[r²SCAN] TiFeNiIr (Pmmm): states at the Fermi level = 0.54 per eV per atom
[r2SCAN+rVV10] LaGa2Bi (P4/mmm): states at the Fermi level = 0.31 per eV per atom
[r²SCAN] V2Pd9Ga (P4/mmm): states at the Fermi level = 0.57 per eV per atom
[r²SCAN] Tb2CuGe6 (Amm2): states at the Fermi level = 0.21 per eV per atom
[r²SCAN] Sc6Pd5Bi (Immm): states at the Fermi level = 0.51 per eV per atom
[r²SCAN] CaMgAg4In2 (R-3m): states at the Fermi level = 0.34 per eV per atom
[r²SCAN] CaLa2Co2 (Cmmm): states at the Fermi level = 0.62 per eV per atom
[r²SCAN] Ta6MoFe5 (Cmmm): states at the Fermi level = 0.68 per eV per atom